According to transition-state theory on rev-vdW-DF2//r²SCAN+rVV10, HfCl4 adsorbed on a full inhibitor layer of aniline (bound by aniline → C6H6N* + H*; 1.7 per nm²) on bare a-HfO2 (1.19 nm² cell, gas at 10 Pa) (remark: not checked against measurements; one patch of a glass that a learned potential made; with estimated vibrations) has a log10 θeq of the intact molecule at 250 °C, neglecting reactions of 0.0.

According to transition-state theory on rev-vdW-DF2//r²SCAN+rVV10, MoCl5 adsorbed on a full inhibitor layer of ethanol (bound by EtOH + OH* → C2H5O* + H2O; 4.5 per nm²) on hydroxylated m-ZrO2(-111) with 4.5 × 10¹⁴ bridging OH/cm² (1.33 nm² cell, gas at 10 Pa) (remark: not checked against measurements; with estimated vibrations) has a log10 θeq of the intact molecule at 400 °C, neglecting reactions of -9.5.

According to transition-state theory on rev-vdW-DF2//r²SCAN+rVV10, bis(N,N'-diisopropylacetamidinato)cobalt adsorbed on bare Ru(0001) (1.57 nm² cell, gas at 10 Pa) (remark: this method missed its lab check on desorption; the adsorbed molecule has a nearly broken bond) has a log10 θeq of the intact molecule at 250 °C, neglecting reactions of 0.0.

According to transition-state theory on HSE06-D3(BJ)//r²SCAN+rVV10, tricarbonyl(trimethylenemethane)ruthenium adsorbed on a full inhibitor layer of aniline (bound by aniline + OH* → C6H6N* + H2O; 3.6 per nm²), less one molecule per cell, on OH-covered wurtzite CoO(0001) (5.7 bridging OH/nm²) as a model for the native oxide on Co (1.40 nm² cell, gas at 10 Pa) (remark: not checked against measurements; with estimated vibrations) has a log10 θeq of the intact molecule at 250 °C, neglecting reactions of -7.3.

According to transition-state theory on HSE06-D3(BJ)//r²SCAN+rVV10, tricarbonyl(trimethylenemethane)ruthenium adsorbed on a full inhibitor layer of (tert-butyl)(dimethylamino)dimethylsilane (bound by SiMe2(tBu)(NMe2) + H* → SiC6H15* + C2H7N; 0.7 per nm²) on SiOCH model surface of methylated a-SiO2 (2.8 Si-CH3/nm², 1.4 OH/nm²) (1.45 nm² cell, gas at 10 Pa) (remark: not checked against measurements; one patch of a glass that a learned potential made; the slab may have a lower form; with estimated vibrations) has a log10 θeq of the intact molecule at 250 °C, neglecting reactions of -8.3.

According to transition-state theory on rev-vdW-DF2//r²SCAN+rVV10, tetrakis(dimethylamido)hafnium adsorbed on hydroxylated rutile SnO2(110) (4.7 terminal and 4.7 bridging OH per nm²) (1.29 nm² cell, gas at 10 Pa) (remark: not checked against measurements; a lower, reacted state exists; an electron probably moves on adsorption; sensitive to the slab's thickness) has a log10 θeq of the intact molecule at 250 °C, neglecting reactions of -5.2.

According to transition-state theory on r²SCAN+rVV10, tetrakis(dimethylamido)hafnium adsorbed on a full inhibitor layer of 3-hexyne (bound by hexyne + H* → C6H11*; 3.1 per nm²), less one molecule per cell, on TiN(111), with a full layer of O in the places of the next N, and H on one O in three (1.62 nm² cell, gas at 10 Pa) (remark: not checked against measurements; with estimated vibrations) has a log10 θeq of the intact molecule at 250 °C, neglecting reactions of -10.2.

At the transition-state theory on rev-vdW-DF2//r²SCAN+rVV10 level, MoCl5 adsorbed on a full inhibitor layer of aniline (bound by aniline → C6H6N* + ½ H2; 3.0 per nm²), less one molecule per cell, on bare Rh(111) (0.99 nm² cell, gas at 10 Pa) (remark: not checked against measurements; its electronic state is in doubt; r2SCAN+rVV10's magnetism here may be an artefact; with estimated vibrations) shows a log10 θeq of the intact molecule at 400 °C, neglecting reactions of 0.0.

According to transition-state theory on r²SCAN+rVV10, bis(ethylcyclopentadienyl)ruthenium adsorbed on a full inhibitor layer of butanethiol (bound by BuSH → C4H9S* + ½ H2; 6.5 per nm²) on pristine (110) surface of NiAl (0.92 nm² cell, gas at 10 Pa) (remark: not checked against measurements; crowded by its periodic images; with estimated vibrations) has a log10 θeq of the intact molecule at 250 °C, neglecting reactions of -9.0.

At the transition-state theory on optB88-vdW//r²SCAN+rVV10 level, MoCl5 adsorbed on a full inhibitor layer of trimethoxy(propyl)silane (bound by Si(nPr)(OMe)3 → SiC6H15O3* + ½ H2; 1.4 per nm²), less one molecule per cell, on clean (0001) facet of Co (1.47 nm² cell, gas at 10 Pa) (remark: not checked against measurements; its electronic state is in doubt; with estimated vibrations) shows a log10 θeq of the intact molecule at 400 °C, neglecting reactions of 0.0.

At the transition-state theory on r²SCAN+rVV10 level, bis(acetylacetonato)dicarbonylruthenium adsorbed on amorphous Si3N4 with 4.3 NH2 and 4.3 NH per nm² (2.33 nm² cell, gas at 10 Pa) (remark: not checked against measurements; one patch of a glass that a learned potential made; the slab has a lower form) shows a log10 θeq of the intact molecule at 250 °C, neglecting reactions of -6.5.

According to transition-state theory on r²SCAN+rVV10, (1-ethyl-1,4-cyclohexadiene)(ethylbenzene)ruthenium adsorbed on 4H-SiC(0001), with one OH on each top Si atom (0.98 nm² cell, gas at 10 Pa) (remark: not checked against measurements; crowded by its periodic images; on the hexagonally stacked one of this polytype's two terraces) has a log10 θeq of the intact molecule at 250 °C, neglecting reactions of -6.4.

At the transition-state theory on optB88-vdW//r²SCAN+rVV10 level, tricarbonyl(trimethylenemethane)ruthenium adsorbed on a full inhibitor layer of butyl(dimethylamino)dimethylsilane (bound by SiMe2(nBu)(NMe2) → SiC8H20N* + ½ H2; 1.3 per nm²), less one molecule per cell, on clean (111) facet of Cu (1.48 nm² cell, gas at 10 Pa) (remark: not checked against measurements; with estimated vibrations) shows a log10 θeq of the intact molecule at 250 °C, neglecting reactions of -7.6.

At the transition-state theory on optB88-vdW//r²SCAN+rVV10 level, HfCl4 adsorbed on a full inhibitor layer of ethanol (bound by EtOH → C2H5O* + ½ H2; 7.8 per nm²) on distorted bare cubic TaN(100) surface (1.54 nm² cell, gas at 10 Pa) (remark: not checked against measurements; its electronic state is in doubt; the ideal slab's distortion is peculiar to this cell; with estimated vibrations) shows a log10 θeq of the intact molecule at 250 °C, neglecting reactions of -8.8.

According to transition-state theory on r²SCAN+rVV10, tris(acetylacetonato)ruthenium adsorbed on clean (110) facet of W (1.48 nm² cell, gas at 10 Pa) (remark: crowded by its periodic images; the adsorbed molecule has a nearly broken bond) has a log10 θeq of the intact molecule at 250 °C, neglecting reactions of 0.0.

According to transition-state theory on HSE06-D3(BJ)//r²SCAN+rVV10, H2 adsorbed on amorphous MoO3 with 4.1 OH per nm² (a model of molybdenum's native oxide), carrying the product of Mo(MeCp)(CO)2(NO) → Mo(MeCp)(CO)(NO)* + CO (1.46 nm² cell, gas at 10 Pa) (remark: not checked against measurements; its electronic state is in doubt; one patch of a glass that a learned potential made; the precursor's own reaction is doubtful) has a log10 θeq of the intact molecule at 250 °C, neglecting reactions of -7.7.

At the transition-state theory on r²SCAN+rVV10 level, methoxo(methyl)bis(methylcyclopentadienyl)hafnium adsorbed on amorphous Al2O3 with 7.2 F per nm² (2.22 nm² cell, gas at 10 Pa) (remark: not checked against measurements; one patch of a glass that a learned potential made; the slab has a lower form) shows a log10 θeq of the intact molecule at 250 °C, neglecting reactions of 0.0.

According to transition-state theory on r²SCAN+rVV10, AlCl3 adsorbed on a full inhibitor layer of (dimethylamino)trimethylsilane (bound by SiMe3(NMe2) → SiC5H14N* + ½ H2; 2.0 per nm²) on bare Mo(110) (1.54 nm² cell, gas at 10 Pa) (remark: not checked against measurements; the inhibitors move aside, over an unknown barrier; with estimated vibrations) has a log10 θeq of the intact molecule at 250 °C, neglecting reactions of 0.0.

According to transition-state theory on r²SCAN+rVV10, tetrakis(dimethylamido)hafnium adsorbed on Si0.5Ge0.5(100) with OH on each dimer's Si and H on its Ge, on alternate sides of the row (1.22 nm² cell, gas at 10 Pa) (remark: not checked against measurements; one random arrangement of the alloy) has a log10 θeq of the intact molecule at 250 °C, neglecting reactions of -9.8.

According to transition-state theory on optB88-vdW//r²SCAN+rVV10, H2O adsorbed on a full inhibitor layer of butylphosphonic acid (bound by BuPO3H2 + OH* → PC4H10O3* + H2O; 1.4 per nm²) on amorphous WO3 with 4.1 OH per nm² (a model of tungsten's native oxide) (1.46 nm² cell, gas at 10 Pa) (remark: r2SCAN+rVV10 missed its lab check on layers' densities and losses; one patch of a glass that a learned potential made) has a log10 θeq of the intact molecule at 250 °C, neglecting reactions of -6.4.

At the transition-state theory on optB88-vdW//r²SCAN+rVV10 level, (cyclopentadienyl)tris(dimethylamido)hafnium adsorbed on amorphous InGaZnO4 with 6.9 OH/nm² (1.16 nm² cell, gas at 10 Pa) (remark: not checked against measurements; one patch of a glass that a learned potential made; the slab has a lower form) shows a log10 θeq of the intact molecule at 250 °C, neglecting reactions of 0.0.

According to transition-state theory on rev-vdW-DF2//r²SCAN+rVV10, bis(tert-butylimido)bis(dimethylamido)molybdenum adsorbed on Si(100)-2×1:H, with a single H on every dimer atom (2.36 nm² cell, gas at 10 Pa) (remark: not checked against measurements) has a log10 θeq of the intact molecule at 250 °C, neglecting reactions of -10.3.

According to transition-state theory on r²SCAN+rVV10, MoCl5 adsorbed on a full inhibitor layer of butanethiol (bound by BuSH → C4H9S* + H*; 3.6 per nm²) on clean CoSi2(111) terminated by a Si-Co-Si trilayer (1.10 nm² cell, gas at 10 Pa) (remark: not checked against measurements; each molecule is taken to wait as the bound ion; the adsorbed precursor is ionized, so this holds only at about one per cell; with estimated vibrations) has a log10 θeq of the intact molecule at 400 °C, neglecting reactions of -0.5.

According to transition-state theory on rev-vdW-DF2//r²SCAN+rVV10, H2 adsorbed on amorphous TiO2 with 4.1 OH per nm², carrying the product of O-H* + MoO2Br2 → O-MoO2Br* + HBr (1.46 nm² cell, gas at 10 Pa) (remark: not checked against measurements; one patch of a glass that a learned potential made; the precursor's own reaction is doubtful) has a log10 θeq of the intact molecule at 250 °C, neglecting reactions of -7.4.